Simulation summary

| crystal | space group | case | method | remark | result |
|---|---|---|---|---|---|
| α-cristobalite SiO2 (101) with a trimethylsiloxy grafting density of 2.4 nm⁻² and a surface OH density of 2.4 nm⁻² | - | Cl atom (bonded to Sn; Cl-Sn 2.33 Å; one of 3 alike) of intact adsorbed SnCl4, coverage 0.61 per nm² | r2SCAN ΔSCF on r2SCAN+rVV10 geometries | not checked against measurements; one of several forms of this termination | Cl 2p3/2 core-level shift (CLS) from the line of Cl bound to Sn in gas-phase SnCl4 -1.83 eV; initial-state contribution to the Cl 2p3/2 core-level shift relative to Cl bonded to Sn in gas-phase SnCl4 -0.87 eV; final-state effect on the Cl 2p3/2 core-electron binding energy shift from Cl bonded to Sn in gaseous SnCl4 -0.96 eV |
| MgO | Fm-3m | B on Mg's site next to Na on Mg's site, charge -1, spin 1/2, about Cs symmetry, nucleus: O with 1 B at 1.57 Å and 5 Mg at 2.08 to 2.32 Å, 1.57 Å from the atom with the most spin | HSE06 | - | isotropic ¹⁷O hyperfine constant A_iso -67.4 MHz; anisotropic part b of the ¹⁷O hyperfine interaction (A∥ = a_iso + 2b) -5.53 MHz; ¹⁷O quadrupole coupling constant -4.22 MHz; quadrupolar asymmetry parameter η_Q 0.10; ∫(ρ↑ − ρ↓) dV over the atom's Voronoi cell 0.043 electrons; s-projected spin magnetization within the atom's PAW sphere 0.007 electrons |
| CHC on Si-precovered (15.3 nm⁻²) Ni-terminated δ-Ni2Si(100), b<a<c | - | 1.05 nm² cell | rev-vdW-DF2 | - | shortest adsorbate-to-substrate C–Si bond distance 1.87 Å; C–C bond distance in the adsorbate 1.36 Å; intramolecular C–H bond length of the adsorbed species 1.10 Å |
| (-111) surface of monoclinic HfO2, hydroxylated with 2.3 terminal and 2.3 bridging OH per nm² | - | reaction O-H* + BCl3 → O-BCl2* + HCl (first ligand exchange), 1.31 nm² cell | r2SCAN+rVV10 | - | Δμ_z per cell (z outward, surface after the step minus surface before, any gaseous product removed) -0.20 e Å |
| copper at the coincidence-lattice interface of iridium (111) with the (0001) face of β-phase Si3N4 | - | one solute atom per 1.60 nm², matched at 25:3 surface cells, rotated by 30°, Si3N4 strained by 3.2% and 3.2% | r2SCAN | not checked against measurements; an idealized interface, with no sites tried inside the Si3N4; the fracture surfaces are metastable; includes a transfer of charge that parted faces wouldn't have | free-surface segregation energy of a solute from a substitutional site in bulk Ir to the Si3N4 fracture surface (negative if bound) 0.13 eV |
| wurtzite GaN | P63mc | Ir on Ga's site, charge -1, spin 3/2, about C3v symmetry, nucleus: Ga with 4 N at 1.93 to 1.95 Å, 6.38 Å from the atom with the most spin, mean of 6 alike | HSE06 | - | ∫(ρ↑ − ρ↓) dV over the atom's Voronoi cell 0.001 electrons |
| V_O with added N near the a-HfO2/a-In2O3 interface | - | 2.0 Å into the amorphous HfO2 from interface 1 | HISS | one site in one model; not checked against measurements | N binding energy at fixed charge state q = 0 (free-atom reference, positive = bound) 4.48 eV |
| a bilayer of ZrSSe (S-Zr-Se from the bottom) in AbC CbA stacking | - | sites lettered from the bottom, anions in capitals | HSE06-D3(BJ) on r2SCAN+rVV10 geometries | not checked against measurements | potential step (top vacuum minus bottom vacuum) -131.3 mV |
| 5-layer stack of BN in Ab Ca Ac Ca Ab stacking | - | sites lettered from the bottom, anions in capitals | rev-vdW-DF2 | not checked against measurements; this method probably binds layers somewhat too strongly | E_b per interface 21.26 meV/Å^2 |
| one adsorbed H atom on an Mg(0001) substrate | - | - | transition-state theory on RPBE with r2SCAN+rVV10's prefactor | the same calculation in r2SCAN+rVV10 missed its lab check on barriers; only a scale, as the barrier is under 3 kT | per-path rate constant for hopping in the lowest-barrier direction at 400 °C 9.5e+11 s⁻¹ |
| monoclinic ZrO2 | P21/c | C on O's site next to Sr on Zr's site, charge +2, at a 3-fold site of O, C1 symmetry, local vibrational mode: the 2nd highest of 3, an asymmetric O-C-O stretch | RPBE at r2SCAN's lattice | its lab check passed, but had no case like this; the structure may be metastable in r2SCAN | vibrational frequency in the harmonic approximation 1181 cm⁻¹ |
| MoSi2 | I4/mmm, tetragonal | brittle cleavage along a (001) sheet of Cu solutes occupying Mo lattice sites, C11b structure, 2.44 Cu per nm² or 1 per 4 primitive cells of the plane, neutral cell, cut between atomic planes 1.33 Å apart, with Si outermost on both sides | r2SCAN | - | energy per unit area to pull the two half-crystals rigidly apart by 0.25 Å 0.365 J m⁻²; energy per unit area to pull the two half-crystals rigidly apart by 0.45 Å 0.932 J m⁻²; energy per unit area to pull the two half-crystals rigidly apart by 0.53 Å 1.178 J m⁻²; energy per unit area to pull the two half-crystals rigidly apart by 0.65 Å 1.545 J m⁻²; energy per unit area to pull the two half-crystals rigidly apart by 0.9 Å 2.251 J m⁻²; energy per unit area to pull the two half-crystals rigidly apart by 1.4 Å 3.267 J m⁻² |
| amorphous Si2N2O slab with 1.7 NH2/nm², 3.4 OH/nm² and 3.4 NH/nm² on its surface | - | surface N atom (bonded to 2 H and 2 Si; donating an H bond to N, donating an H bond to O, donating an H bond to S; 2.1 Å below the adsorbate-free surface's top heavy atom) beside reacted MeSO3H (split into CH3O3S (with no bond to the surface) and H (on N)), coverage 0.85 per nm² | r2SCAN ΔSCF on r2SCAN+rVV10 geometries | its lab check passed, but had no case like this; one small patch, and a learned potential made the glass; the surface is metastable, as it has a lower form; other products may be lower | E_B(N 1s) (adsorbate-free surface E_vac = 0, calibrated to one experimental line) 404.31 eV; ΔBE(N 1s) vs. the substrate peak 2.11 eV; initial-state N 1s chemical shift referenced to the substrate signal 1.62 eV; final-state (screening) contribution to the N 1s binding energy shift from the substrate line 0.49 eV |
| zinc-doped γ-InSe, R3m, with Zn substituting for 3.12% of the In atoms (5.3×10²⁰ /cm³) | - | bulk layered crystal, periodic array of neutral dopants, site beside 3 Se and 1 In (in its layer's lower half, along z), at the undoped r2SCAN+rVV10 lattice, a competing form, moved to the site beside 3 Se and 1 In (in its layer's upper half, along z), site symmetry 3m | r2SCAN+rVV10 | not checked against measurements | E_rel vs. the preferred configuration of 3m site symmetry 0.01 eV; mean nearest-neighbour distance of zinc 2.517 Å; distance from Zn to its closest neighboring atom 2.477 Å; maximum Zn–ligand bond length 2.638 Å; Zn off-centering distance 0.13 Å |
| the gas-phase reaction MoH2Cp2 + C6H5OH → MoH2(OC6H5)Cp + CpH | - | second reactant: a molecular model of a phenolic hydroxyl; surface modeled: an oxidised carbon mask, or a resist | transition-state theory with Eckart tunneling on ωB97M-V//ωB97X-D3(BJ) | not checked against measurements; part of the path wasn't followed, so the barrier may be higher | log₁₀ of the rate coefficient in cm³ molecule⁻¹ s⁻¹ at 100 °C in the high-pressure limit -39.2; log₁₀ of the rate coefficient in cm³ molecule⁻¹ s⁻¹ at 200 °C in the high-pressure limit -34.3; log₁₀ of the rate coefficient in cm³ molecule⁻¹ s⁻¹ at 300 °C in the high-pressure limit -31.0; log₁₀ of the rate coefficient in cm³ molecule⁻¹ s⁻¹ at 400 °C in the high-pressure limit -28.7 |
| amorphous phase of HfSiO4 | - | reaction Si-O + CH3OH → Si-OCH3 + H-O of one molecule with one Si-O bond, at one 1.62 Å bond picked for a low transition state, with the attacked Si bonded to 4 O, and the leaving O to 1 Si and 2 Hf at angles of 93° and 171° to the bond, at the transition state | r2SCAN+rVV10 | a learned potential made the glass; other bonds change too; the highest of 2 saddles; the attacked bond doesn't fully break; a higher saddle may lie on the way | imaginary frequency (rest of the glass fixed) 187 cm⁻¹; Si(attacked)–O(leaving) distance 1.68 Å; Si–O_mol distance at the attacked Si 2.77 Å; distance between the O of the molecule and the transferred H 1.48 Å; separation between the departing oxygen and the hydrogen being transferred 1.08 Å |